DFT results

## a-SiC:H (42 at.% H, Si40C44H60), one HF molecule, at the bottleneck of one simulation cell, centered 1.13 Å from the nearest atom of the unperturbed glass, shortest guest–host contact H···H 1.68 Å
transition-state theory on r²SCAN+rVV10 results
remark: not checked against measurements; the glass is a bond-switching model; may hold only below about 10^4 Pa; uncertain by an order of magnitude or more; a real film may be far more permeable
log_10 of the 25 °C dilute-gas permeability through that cell, expressed in mol s⁻¹ m⁻¹ Pa⁻¹: -27.0

## pristine molybdenum (110) substrate, F atom (bonded to 3 Mo of the surface) of reacted CF2 (split into CF (on Mo) and F (on Mo)), adsorption density 0.89 nm⁻²
PBEsol ΔSCF on r²SCAN+rVV10 geometries results
remark: not checked against measurements; other products may be lower
BE(F 1s) + Φ(adsorbate-free surface) − BE(F 1s, F bonded to C in CF2 gas): -6.06 eV

## TiO2 in the rutile structure, (100) film strained 25% of the way to the lattice of MoO2, space group Pnnm, the ideal rutile cell's axes, single domain at 0 K and fixed strain
DFT-LDA results
remark: the same calculation in r2SCAN+rVV10 missed its lab check; undoped rutile TiO2 comes out much too soft
secant permittivity along the film normal between ±1 MV/cm: 144
induced out-of-plane polarisation at a field of 1 MV/cm: 12.69 μC/cm²
energy-storage density W at 1 MV/cm normal to the film: 6.08 J/cm³

## the reaction Pt(CH3)2(cod)(g) + 1/2 Si2Cl6(g) → PtSi(s) + CH2CHCCH(g) + 1/2 C2H4(g) + 3/2 C2H2(g) + 2 CH3(g) + 3 HCl(g), cod: 1,5-cyclooctadiene
rev-vdW-DF2 results
remark: this method missed its lab check, putting depositions too far uphill
electronic energy of reaction: 10.71 eV
reaction free energy at 200 °C with each gas at 1 bar: 4.74 eV
reaction free energy at 300 °C with each gas at 1 bar: 3.67 eV
reaction free energy at 400 °C with each gas at 1 bar: 2.60 eV

## AlMe2Cl adsorbed on fluorinated hexagonal La2O3(0001), with 15.0 F per nm², molecularly adsorbed at 0.83 per nm²
r²SCAN+rVV10 results
remark: one of several forms of this termination; the surface is metastable, as it has a lower form
shortest Cl(adsorbate)-La(surface) bond length: 2.93 Å
shortest Al(adsorbate)-F(surface) bond length: 1.84 Å
largest change in Al–Cl bond distance upon adsorption: 0.124 Å
largest change in Al–C bond distance upon adsorption: 0.014 Å

## one Cu interstitial in hydrogenated amorphous silicon carbide, a-SiC:H, at 42% H, E_F at midgap
HSE06 on r²SCAN geometries results
remark: not checked against measurements; the glass is a bond-switching model; no lower charge was tried
thermodynamically stable charge state: -1 e

## 4H-SiC(11-20), otherwise H-terminated, reaction C2H4(g) → C2H4* (addition to dangling bonds; one C atom bonds to the bare site) at a bare Si atom, neighbouring C site occupied by H, cell area 1.07 nm²
r²SCAN+rVV10 results
remark: not checked against measurements
reaction energy relative to the separated reactants: -1.09 eV

## [TaO(C3H7NO2)(OH)3(H2O)] species in an aqueous medium, distorted octahedral, singlet, ligand bound by 1 carboxyl O, protonated at amine N; ligand, in any protonation state: L-alaninate
B3LYP-D4/C-PCM with no outer waters results
largest harmonic wavenumber: 3827 cm⁻¹

## layered hexagonal phase of AlN with a lutetium cation fraction of 8.33%, constrained to stay flat, zero external stress, random alloy modelled by one Al44Lu4N48 SQS
r2SCAN meta-GGA results
remark: not checked against measurements
relative energy with respect to the wurtzite phase: 211.7 meV per formula unit

## 2H-WS2 (P63/mmc) with As on 6.25% of the S sites (2.3×10²¹ cm⁻³), bulk layered crystal, periodic array of neutral dopants, at the undoped r2SCAN+rVV10 lattice, no spin-orbit coupling
TASK on r²SCAN+rVV10 geometries results
remark: the same calculation in HSE06 missed its lab check
m_opt,c of the pristine host under rigid-band hole doping to the same carrier concentration: 1.17 m₀
optical (conductivity) effective mass of holes normal to the c axis (undoped host, RBA, same carrier density): 0.724 m₀

## HfSi2 in Cmcm, off-center N on Si's site, the 4c Si site whose nearest neighbor is Si at 2.58 Å
r²SCAN + defect scattering theory results
remark: not checked against measurements
isotropic average of the dilute-limit defect resistivity per at.%: 60.9 μΩ cm per at.%
dilute-limit defect resistivity per at.% for current along a: 31.0 μΩ cm per at.%
dilute-limit defect resistivity per at.% for current along b: 133 μΩ cm per at.%
residual resistivity increase per at.% of defects along [001], dilute limit: 19.0 μΩ cm per at.%

## polar orthorhombic (Pca21) HfO2 with Sr on 3.12% of the cation sites and compensating vacancies on 1.56% of the O sites, (111) film at +1% biaxial strain, one quasi-random Hf31SrO63 cell
r²SCAN+rVV10 results
remark: not checked against measurements
a-axis lattice parameter: 5.266 Å
unit-cell parameter b: 5.044 Å
lattice parameter c: 5.083 Å

## amorphous InGaZnO4 (cooled at 3 K/ps), In atom (bonded to 5 O; to 6 O without the defect; 3.93 Å from the defect) at an O vacancy holding two H (charge 0; as two H on metals; the missing O was bonded to 1 In, 1 Ga and 1 Zn; nearest metals Zn at 2.1 Å, In at 2.1 Å, Zn at 2.7 Å, Ga at 3.0 Å and Ga at 3.1 Å)
r2SCAN meta-GGA results
remark: not checked against measurements; a learned potential made the glass; with the core hole its sign may differ
In 1s binding energy shift in the initial-state approximation, relative to the In mean in the pristine film: 0.23 eV
initial-state In 1s core-level shift (CLS) from the same atom's binding energy in the pristine structure: 0.69 eV

## V_O with 2 added H near the a-HfO2/a-InGaZn4O7 interface, in the amorphous InGaZn4O7, 0.6 Å away from interface 1
HISS results
remark: one site in one model; the glass itself may hold the carrier; the passivant doesn't stay bonded at the defect; a nearby site is lower; a lower state of another sort isn't counted; the same calculation in HSE06 missed its lab check
thermodynamic transition level ε(+4/+2) relative to the valence band maximum of amorphous InGaZn4O7: 2.68 eV

## rhombohedral yttrium oxide fluoride, tungsten on the yttrium site, under the most favourable growth conditions for the dopant, Δμ_W = 0 eV and Δμ_Y = -4.87 eV relative to the elemental phases
r²SCAN with HSE06 band edges results
remark: not checked against measurements
E_f(q = +3, E_F = E_VBM): -7.26 eV
E_f(q = +2, E_F = E_VBM): -4.54 eV
E_f(q = +1, E_F = E_VBM): -1.17 eV
E_f(q = 0, E_F = E_VBM): 4.19 eV
E_f(q = -1, E_F = E_VBM): 8.88 eV
E_f(q = -2, E_F = E_VBM): 14.24 eV

## the reaction Co(C2H5)Cl* → Co(C2H4)Cl* + H* on Co(0001)
rev-vdW-DF2 results
remark: this method puts whole depositions too far uphill
energy change of the surface reaction, each species adsorbed on its own: -0.46 eV

## GeF2(OH) → GeF(OH) + F (gas phase)
CCSD(T)//ωB97X-D3(BJ) results
remark: not checked against measurements
BDE(0 K): 2.95 eV

## adsorbed CH2F2 on the Si0.5Ge0.5(100)-2×1 surface with singly H-terminated dimers (one H per dimer atom), molecularly adsorbed at 0.82 per nm²
HSE06-D3//r²SCAN+rVV10 results
remark: not checked against measurements; one random arrangement of the alloy
adsorption energy (negative if bound): -0.19 eV

## alpha-quartz SiO2 in P3221, Al on Si's site next to Ge on Si's site, charge 0, spin 1/2, about C1 symmetry, nucleus: O with 1 Ge at 1.80 Å and 1 Al at 1.84 Å, with the most spin
HSE06 hybrid DFT results
remark: HSE06, which gave the structure, may spread the hole too far
spin-up minus spin-down p occupation in the atom's PAW sphere: 0.609 electrons

## otherwise H-covered Si(110), band of the antisymmetric deformation of SiH3 bonded to Ge (2 modes per cell) at the reacting site before the step SiH3* → SiH* + H2(g) (at two bonded surface atoms (Ge-SiH3 and Ge-H)), 1.3 nm² cell
DFT (PBEsol) results
remark: not checked against measurements; rough, from few k-points
I_IR per cell (in-plane, x + y): 130 km/mol

## isolated neutral Xe–La atom pair, classical trajectories on the repulsive branch of the lowest potential curve found, at the stated c.m. energy
scalar-relativistic MP2 results
remark: not checked against measurements; less sure, as one determinant describes the pair poorly
momentum-transport cross section for collisions at 100 eV: 6.96 Å²
momentum-transport cross section for collisions at 300 eV: 4.17 Å²
momentum-transport cross section for collisions at 1000 eV: 2.20 Å²
momentum-transport cross section for collisions at 3000 eV: 1.15 Å²

## RhF5 in P21/c
r²SCAN+rVV10//rev-vdW-DF2 results
remark: not checked against measurements; open d shells are described poorly without a U
formation energy: -1.56 eV/atom

## the aqueous cleavage of the Al-N bond of Al(OH)2(H2O)-NHAl(OH)2(H2O) (a cluster model of AlN) by OH⁻, 3 further explicit waters, etchant at 1 mol/L, hydrolysis
LC-ωPBE-D3(BJ)/SMD//B3LYP-D4 results
remark: this method missed its lab check; includes the metal's uptake of water; the metal may hold too few waters; forms with a further bridge, which can be much lower, were left out
Gibbs free energy of the reactant complex relative to the separated reactants at 25 °C: -49.3 kJ mol⁻¹
Gibbs free energy of activation for Al–N bond cleavage at 25 °C relative to the separated reactants: 5.5 kJ mol⁻¹
Gibbs free energy of the product complex relative to the separated reactants at 25 °C: -76.8 kJ mol⁻¹

## N2 adsorbed on the Si-terminated NbSi2(10-12) surface
rev-vdW-DF2 results
ΔE_ZPE upon adsorption: 0.05 eV
net Bader charge of the adsorbate: -0.27 e
adsorption-induced work function change at a coverage of one adsorbate per 1.53 nm²: -0.02 eV
highest harmonic vibrational frequency of the adsorbate: 2144 cm⁻¹